DFT results

[the Bethe-Salpeter equation (on r²SCAN's bands)] N4 Ti1 Zn2 Zr1 (Pm, #6): BSE-calculated electron–hole binding energy of the lowest-lying spin-singlet exciton = 0.106 eV, energy offset ΔE of the lowest optically bright exciton from the lowest singlet state = 100 meV, energy difference ΔE between the first non-dark singlet state and the lowest singlet state = 0.000 meV, singlet–triplet energy gap ΔE_ST = 6.2 meV
[the Bethe-Salpeter equation (on r²SCAN's bands)] MgSnO3 (R3c): BSE-calculated electron–hole binding energy of the lowest-lying spin-singlet exciton = 0.327 eV, energy offset ΔE of the lowest optically bright exciton from the lowest singlet state = 0.000 meV, first bright exciton's total oscillator strength = 0.50 per nm³, polarization-maximized oscillator strength of the lowest bright excitonic transition = 0.7 per nm³
[the Bethe-Salpeter equation (on r²SCAN's bands)] vacancy-ordered double perovskite Cs2TeCl6, gap: HSE06: BSE-calculated electron–hole binding energy of the lowest-lying spin-singlet exciton = 0.845 eV, energy offset ΔE of the lowest optically bright exciton from the lowest singlet state = 0.000 meV, first bright exciton's total oscillator strength = 1.40 per nm³, polarization-maximized oscillator strength of the lowest bright excitonic transition = 1.4 per nm³, singlet–triplet energy gap ΔE_ST = 1052.9 meV
[the Bethe-Salpeter equation (on r²SCAN's bands)] K1 Lu1 O4 Sn1 (Pnma, #62), gap: HSE06: BSE-calculated electron–hole binding energy of the lowest-lying spin-singlet exciton = 0.357 eV, energy offset ΔE of the lowest optically bright exciton from the lowest singlet state = 57 meV, energy difference ΔE between the first non-dark singlet state and the lowest singlet state = 0.000 meV
[the Bethe-Salpeter equation (on r²SCAN's bands)] β-ZrNCl, gap: HSE06: BSE-calculated electron–hole binding energy of the lowest-lying spin-singlet exciton = 0.434 eV, singlet–triplet energy gap ΔE_ST = 41.2 meV